Crystal  Symmetry  Functional  Volume-specific absorption cross-section σ_abs/V of a small sphere in H₂O (400–700 nm) [μm²/μm³]  Volume-specific absorption cross-section σ_abs/V of a small sphere in H₂O (700–1350 nm) [μm²/μm³]
tetragonal Li2Mn2As2H  I4/mmm, tetragonal  DFT (r2SCAN)  17  9.1